First-principles data

## bare Ru(0001), surface Ru atom (bonded to 9 Ru, and to O and C of the adsorbate; level with the adsorbate-free surface's top heavy atom) beside reacted CoCp(CO)2 (split into C6H5CoO (on Ru) and CO (on Ru)), coverage 0.99 per nm²
r2SCAN on r2SCAN+rVV10 geometries results
remark: other products may be lower
Bader charge on Ru in the ground state: 0.18 e
net Bader charge of the core-ionized ruthenium atom, core-hole charge included: -0.12 e